Simulation summary

* NiCo5 (P2/m): EAM (force field) (remark: without LO-TO splitting) top optical phonon 317 cm⁻¹
* Cs2PuCl6 (P-3m1), +0.8% biaxial strain in the (11-20) plane: DFT-PBEsol lattice constant a 7.406 Å, lattice constant c 6.077 Å, density 4.183 g/cm³, mean distance to the nearest neighbour 2.816 Å, shortest distance from Cs to its first shell of neighbours 3.671 Å, longest distance from Cs to its first shell of neighbours 3.733 Å [measured: unstrained Cs2PuCl6 (K2GeF6 type, P-3m1): a = 7.43, c = 6.03 Å (powder)]
* CaSn2 (Cmcm): MACE-MPA-0 (machine-learned potential) energy of formation -0.43 eV per atom
* KLiZnTe2 (P3m1): DFT-PBEsol energy of formation -0.79 eV per atom